Simulation summary

4H-silicon carbide (space group P63mc), complex formed by a Mg-for-Si substitution and a Si-on-C antisite defect, 4H polytype, charge +1, spin 1/2, on the hexagonal site of Si and the quasi-cubic site of C, about Cs symmetry, nucleus: Si with 3 Si at 2.30 to 2.47 Å, 2 C at 2.31 to 2.33 Å and 1 Mg at 2.46 Å, part of the defect and with the most spin
functional: PBEsol on HSE06 geometries
remark: this charge is never the stable one; the isotropic part lacks core polarization
²⁹Si a_iso: 13.2 MHz
axial spin-dipolar term b of the ²⁹Si A-tensor (A∥ = a_iso + 2b): -19.5 MHz

silicon-I, complex formed by substitutional In and Cr in an interstitial position, charge 0, spin 5/2, about C3v symmetry, nucleus: Si with 4 Si at 2.32 to 2.42 Å and 1 Cr at 2.50 Å, 2.5 Å from the atom with the most spin, mean of 3 alike
functional: DD-PBE0 on HSE06 geometries
remark: the isotropic part lacks core polarization
²⁹Si a_iso: 7.51 MHz
axial spin-dipolar term b of the ²⁹Si A-tensor (A∥ = a_iso + 2b): 0.84 MHz

orthorhombic disilicon dinitride oxide (space group Cmc21), Co-for-Si substitution, charge -1, spin 2, about C1 symmetry, nucleus: Si with 1 O at 1.63 Å and 3 N at 1.68 to 1.74 Å, 2.96 Å from the atom with the most spin
functional: r2SCAN on HSE06 geometries
remark: the isotropic part lacks core polarization
²⁹Si a_iso: -0.88 MHz
axial spin-dipolar term b of the ²⁹Si A-tensor (A∥ = a_iso + 2b): -0.40 MHz

quartz (silica) (space group P3221), complex formed by an Al-for-Si substitution and Na in an interstitial position, charge +1, spin 1/2, about C1 symmetry, nucleus: Si with 4 O at 1.60 to 1.62 Å, 3.57 Å from the atom with the most spin
functional: PBEsol on HSE06 geometries
remark: HSE06, which gave the structure, may spread the hole too far; the isotropic part lacks core polarization
²⁹Si a_iso: 10.2 MHz
axial spin-dipolar term b of the ²⁹Si A-tensor (A∥ = a_iso + 2b): -0.46 MHz

zinc-blende Si0.5Ge0.5, Au-for-Si substitution, an ordered alloy, charge 0, spin 1/2, about Cs symmetry, nucleus: Si with 4 Ge at 2.35 to 2.40 Å, 4.78 Å from the atom with the most spin
functional: DD-PBE0 on HSE06 geometries
remark: not the lowest state that a search found; the ground state is unsure; sensitive to the k-mesh; rough, as it's sensitive to the k-mesh; the isotropic part lacks core polarization
²⁹Si a_iso: 4.17 MHz
axial spin-dipolar term b of the ²⁹Si A-tensor (A∥ = a_iso + 2b): 0.91 MHz

zircon-type hafnium silicate, complex formed by an Al-for-Si substitution and H in an interstitial position, charge -1, spin 1/2, about C1 symmetry, nucleus: Si with 4 O at 1.63 to 1.64 Å, 1.95 Å from the atom with the most spin
functional: HSE
remark: this charge is never the stable one; the isotropic part lacks core polarization
²⁹Si a_iso: 25.1 MHz
axial spin-dipolar term b of the ²⁹Si A-tensor (A∥ = a_iso + 2b): -1.60 MHz

zinc-blende gallium phosphide (space group F-43m), complex formed by a Si-for-Ga substitution and H in an interstitial position, charge +1, spin 1/2, about C3v symmetry, nucleus: Si with 1 H at 1.63 Å and 3 P at 2.24 Å, part of the defect, 3.25 Å from the atom with the most spin
functional: r2SCAN on HSE06 geometries
remark: this charge is never the stable one; the isotropic part lacks core polarization
²⁹Si a_iso: -313 MHz
axial spin-dipolar term b of the ²⁹Si A-tensor (A∥ = a_iso + 2b): -41.8 MHz

zircon (ZrSiO4), Zr vacancy, charge -1, spin 1/2, about C1 symmetry, nucleus: Si with 4 O at 1.61 to 1.70 Å, 1.7 Å from the atom with the most spin
functional: HSE
remark: this charge is never the stable one; the state is in doubt; the isotropic part lacks core polarization
²⁹Si a_iso: 32.9 MHz
axial spin-dipolar term b of the ²⁹Si A-tensor (A∥ = a_iso + 2b): -1.01 MHz

β-silicon nitride, Tc-for-Si substitution, charge -2, spin 1/2, about C1 symmetry, nucleus: Si with 4 N at 1.65 to 1.76 Å, 3.03 Å from the atom with the most spin
functional: HSE
remark: the isotropic part lacks core polarization
²⁹Si a_iso: -34.3 MHz
axial spin-dipolar term b of the ²⁹Si A-tensor (A∥ = a_iso + 2b): -1.33 MHz

alpha-aluminum oxide (space group R-3c), complex formed by a C-for-Al substitution and a Si-for-Al substitution, charge -1, spin 1/2, about C1 symmetry, nucleus: Si with 3 O at 1.61 to 1.63 Å and 1 C at 1.79 Å, part of the defect, 1.79 Å from the atom with the most spin
functional: r2SCAN on HSE06 geometries
remark: the isotropic part lacks core polarization
²⁹Si a_iso: 13.1 MHz
axial spin-dipolar term b of the ²⁹Si A-tensor (A∥ = a_iso + 2b): -2.75 MHz